Calculated properties

crystal	space group	method	density [g/cm³]	energy above competing phases [meV/atom]	cohesive energy [eV/atom]	observed
cubic SiI4	Pa-3, cubic	r2SCAN	3.82	-92	2.37	density = 4.198 g/cm³ (cubic), cohesive energy = 2.18 eV per atom (heats of formation)